We ran ωB97M-V/C-PCM//B3LYP-D4 on the Si-Si bond-breaking attack of HF2⁻(aq) on the SiF3-Si(OH)3 cluster model of silicon (3 extra explicit H2O, [etchant] = 1 M, associative pathway) (remark: this method missed its lab check; in ωB97M-V/SMD it lies below a neighboring minimum, so is no barrier from that side) and found that its free energy of the Si–F bond-forming transition state TS1 relative to the isolated reactants at 25 °C is 1.9 kJ mol⁻¹.
When the aqueous cleavage of the Si-O bond of Si(OH)3-OSi(OSiH3)3 (a cluster model of SiO2) by water (3 further explicit waters, in pure water, associative path) is calculated with ωB97M-V/SMD//B3LYP-D4 (remark: this method missed its lab check; in ωB97M-V/SMD it lies below a neighboring minimum, so is no barrier from that side), the free energy of the Si–O bond-forming transition state TS1 relative to the isolated reactants at 25 °C is 46.9 kJ mol⁻¹, the free energy of the hydrogen-transfer transition state TS2 with respect to the isolated reactants at 25 °C is 75.0 kJ mol⁻¹ and the relative Gibbs energy of TS4 (Si-O bond breaking, 25 °C, separated reactants set to zero) is 71.8 kJ mol⁻¹.
We ran PBE0-D3(BJ)/SMD//B3LYP-D4 on the aqueous cleavage of the Si-H bond of Si(SiH3)F2-H (a cluster model of silicon) by NH2O⁻ (3 further explicit waters, etchant at 1 mol/L, associative path) (remark: this method missed its lab check; in ωB97M-V/SMD it lies below a neighboring minimum, so is no barrier from that side) and found that its G(TS1) − G(separated reactants) for Si–O bond formation with H transfer at 25 °C is 23.2 kJ mol⁻¹.
We ran PBE0-D3(BJ)/SMD//B3LYP-D4 on the aqueous cleavage of the Si-C bond of SiF3-CF3 (a cluster model of a low-k film, as made or after a plasma) by F⁻ (3 further explicit waters, etchant at 1 mol/L, associative path) (remark: this method missed its lab check; no saddle was found, so a constrained structure stands in for it) and found that its free energy of the Si–F bond-forming transition state TS1 relative to the isolated reactants at 25 °C is 33.5 kJ mol⁻¹.
When F⁻ attack on a SiF3-OSiH3 cluster representing SiO2 with Si–O bond rupture in aqueous medium (2 extra explicit H2O, [etchant] = 1 M, associative pathway) is calculated with PBE0-D3(BJ)/SMD//B3LYP-D4 (remark: this method missed its lab check; no saddle was found, so a constrained structure stands in for it), the free energy of the Si–F bond-forming transition state TS1 relative to the isolated reactants at 25 °C is 28.2 kJ mol⁻¹.
We ran PBE0-D3(BJ)/SMD//B3LYP-D4 on breaking of the Si-O bond in Si((CH2)3NH2)(OH)2-OSiH3 by H3PO4 in water (a low-k film or silane monolayer modelled as a cluster) (3 extra explicit H2O, [etchant] = 1 M, associative pathway) (remark: this method missed its lab check; in ωB97M-V/SMD it lies below a neighboring minimum, so is no barrier from that side) and found that its free energy of the Si–O bond-forming transition state TS1 relative to the isolated reactants at 25 °C is 13.5 kJ mol⁻¹.
We ran DLPNO-CCSD(T)/CBS//B3LYP-D4 plus ωB97M-V/SMD solvation on aqueous-phase scission of the silicon–oxygen bond in Si(OSiH3)F2-OSiH3 (a molecular model for SiO2) by the OH⁻ ion (microsolvated with 1 extra H2O, 1 mol·L⁻¹ etchant, associative (via adduct)) (remark: this method missed its lab check; in ωB97M-V/SMD it lies below a neighboring minimum, so is no barrier from that side; with so few waters the separated reactants lie too high, so the etchant seems too reactive) and found that its G(TS1) − G(separated reactants) for Si–O bond formation with H transfer at 25 °C is 27.9 kJ mol⁻¹.
We ran ωB97M-V/SMD//B3LYP-D4 on the aqueous cleavage of the Si-C bond of SiF3-CH2F (a cluster model of a low-k film, as made or after a plasma) by OH⁻ (3 further explicit waters, etchant at 1 mol/L, associative path) (remark: this method missed its lab check; no saddle was found, so a constrained structure stands in for it) and found that its G(TS1) − G(separated reactants) for Si–O bond formation with H transfer at 25 °C is 32.7 kJ mol⁻¹.
When the aqueous cleavage of the Si-Si bond of Si(OH)3-SiH2PH2 (a cluster model of phosphorus-doped silicon) by water (3 additional explicit water molecules, pure water, associative mechanism) is calculated with r²SCAN-D4/SMD//B3LYP-D4 (remark: this method missed its lab check; in ωB97M-V/SMD it lies below a neighboring minimum, so is no barrier from that side), the free energy of the Si–O bond-forming transition state TS1 relative to the isolated reactants at 25 °C is 55.4 kJ mol⁻¹ and the ΔG‡ of TS3 (step with 2 H transfers) with respect to the separated reactants at 25 °C is 50.0 kJ mol⁻¹.
When the reaction of HF with Al(OH)F(H2O)–OAl(OH)2(H2O) (model compound for Al2O3) that cleaves the Al–O linkage in aqueous solution (3 added explicit waters, c(etchant) = 1 mol/L, via initial addition of the new group to the metal) is calculated with PBE0-D3(BJ)/SMD//B3LYP-D4 (remark: this method missed its lab check; includes the metal's uptake of water; the metal may hold too few waters; forms with a further bridge, which can be much lower, were left out), the free energy of the Al–F bond-forming transition state TS1 relative to the isolated reactants at 25 °C is 3.2 kJ mol⁻¹.
When the aqueous cleavage of the Si-O bond of SiF3-OSiH3 (a cluster model of SiO2) by water (2 further explicit waters, in pure water, associative path) is calculated with DLPNO-CCSD(T)/CBS//B3LYP-D4 plus ωB97M-V/SMD solvation (remark: this method missed its lab check; no saddle was found, so a constrained structure stands in for it), the free energy of the Si–O bond-forming transition state TS1 relative to the isolated reactants at 25 °C is 25.1 kJ mol⁻¹.
We ran ωB97M-V/C-PCM//B3LYP-D4 on the aqueous cleavage of the Si-O bond of Si(OH)-O at a corner of the cube Si8O12, whose other corners bear H (a cluster model of SiO2) by water (helped by H3PO4) (3 extra explicit H2O, [etchant] = 1 M, associative pathway) (remark: this method missed its lab check; in ωB97M-V/SMD it lies below a neighboring minimum, so is no barrier from that side) and found that its Gibbs free energy of the first transition state (Si-O bond formation and 2 H transfers) relative to the separated reactants at 25 °C is 91.7 kJ mol⁻¹.
We ran ωB97M-V/C-PCM//B3LYP-D4 on Ti-N scission by HCl at an oxidized Ti nitride surface (aqueous, cluster model Ti(OH)3-NH2) (explicit solvation by 3 extra waters, 1 molar etchant in preassociated form, bond from metal to entering group formed first) (remark: this method missed its lab check; includes the metal's uptake of water; the metal may hold too few waters) and found that its free energy of the Ti–Cl bond-forming transition state TS1 relative to the isolated reactants at 25 °C is -54.9 kJ mol⁻¹, its G(intermediate) − G(separated reactants) at 25 °C (bond intact, new non-aqua ligand on the metal) is -67.4 kJ mol⁻¹ and its free energy of the second transition state (Ti–N bond breaking) relative to the isolated reactants at 25 °C is -28.0 kJ mol⁻¹.
We ran ωB97M-V/C-PCM//B3LYP-D4 on the aqueous cleavage of the Si-N bond of Si(OSiH3)3-NHSiH3 (a cluster model of silicon oxynitride) by HO2⁻ (keeping its O-O bond) (3 further explicit waters, etchant at 1 mol/L, associative path) (remark: this method missed its lab check) and found that its free energy of the Si–O bond-forming transition state TS1 relative to the isolated reactants at 25 °C is 23.0 kJ mol⁻¹, its free-energy difference at 25 °C (first intermediate, an adduct, minus separated reactants) is -1.9 kJ mol⁻¹, its ΔG(separated reactants → adduct Int2) at 25 °C is 30.7 kJ mol⁻¹ and its ΔG of the product complex vs. separated reactants (25 °C) is -17.1 kJ mol⁻¹.
We ran ωB97M-V/SMD//B3LYP-D4 on the H3PO4-assisted hydrolysis of the Si-O bond of Si(OH)F2-OH in aqueous solution (3 extra explicit H2O, [etchant] = 1 M, associative pathway) (remark: this method missed its lab check) and found that its free energy of the Si–O bond-forming transition state TS1 relative to the isolated reactants at 25 °C is 38.1 kJ mol⁻¹, its free-energy difference at 25 °C (first intermediate, an adduct, minus separated reactants) is 34.8 kJ mol⁻¹, its free energy of the hydrogen-transfer transition state TS2 with respect to the isolated reactants at 25 °C is 39.9 kJ mol⁻¹, its G_rel of the 3rd intermediate (adduct, T = 25 °C, zero at isolated reactants) is 27.8 kJ mol⁻¹, its relative Gibbs energy of TS4 (Si-O bond breaking, 25 °C, separated reactants set to zero) is 30.2 kJ mol⁻¹ and its ΔG of the product complex vs. separated reactants (25 °C) is 11.8 kJ mol⁻¹.
When the Ge–Si oxidation reaction between HO2⁻ and the GeH2F–SiH3 molecular cluster model of SiGe in aqueous solution (microsolvated by 3 additional H2O, c(etchant) = 1 mol/L, oxidation in multiple steps) is calculated with ωB97M-V/C-PCM//B3LYP-D4 (remark: this method missed its lab check; no saddle was found, so a constrained structure stands in for it; in ωB97M-V/SMD it lies below a neighboring minimum, so is no barrier from that side), the free energy of the Ge–O bond-forming transition state TS1 relative to the isolated reactants at 25 °C is 10.2 kJ mol⁻¹.